Sc2MgC (R-3m), same cell size and shape as MgSc2O by r²SCAN → resistivity at 300 K 27.4 μΩ cm
Rh5W3 (Amm2) by r²SCAN → resistivity at 300 K 29.9 μΩ cm
HfRe (Pm-3m), on the lattice of TiRe by r²SCAN → resistivity at 300 K 3.3 μΩ cm
IrMoSr (P4/nmm) by r²SCAN → resistivity at 300 K 33.2 μΩ cm